formula, symmetry, system, theory, remark, result
orthorhombic intermetallic Fe2Ru3CoAl6, #38, -, PBEsol+DMFT, -, largest lasting magnetic moment of any d shell in the paramagnetic regime 1.651 μ_B; maximum short-time (τ = 0) d-shell moment 2.152 μ_B; ratio of the quasiparticle effective mass to the band mass 2.335
intermetallic NbRh5, -, "(100) film, t ≈ 8 Å, outermost Nb atoms replaced with Ta", r²SCAN, -, "near-Fermi-level density of states (DOS, window half-width ≈ 0.2 eV) 1.256 states/eV per atom"
monoclinic Sn6Ge9Si, #8, -, DFT-LDA, -, "near-Fermi-level density of states (DOS, window half-width ≈ 0.4 eV) 0.108 states/eV per atom"
monoclinic ruthenium indium oxide (RuInO4), #13, "(0 0 1) face, 5.2 Å thick layer", HSE, not the ground state, ionization potential (IP) 6.54 eV
orthorhombic Ga3NAs2, #25, "neutral V(N) defect, 24 atoms per supercell", mBJ, "doubtful: the moment doesn't fit the electron count, so bands are partly filled on this k-mesh", total spin magnetic moment of the cell 0.556 μ_B; highest spin moment of any atom 0.060 μ_B
NaLiZnO2, C2/m, -, GGA-PBEsol, without LO-TO splitting, top zone-centre optical mode 599 cm-1
rock-salt SnSe, #225, "Br(Se) defect, on 1 of 16 sublattice sites", r2SCAN+rVV10, "doubtful: the cells may differ in a second way, such as a distortion that only some of them made, so their differences needn't come from the stated change", substitution energy 0.14 eV
AuCuSn2, P3m1, -, HSE, -, "near-Fermi-level density of states (DOS, window half-width ≈ 0.4 eV) 0.297 states/eV per atom"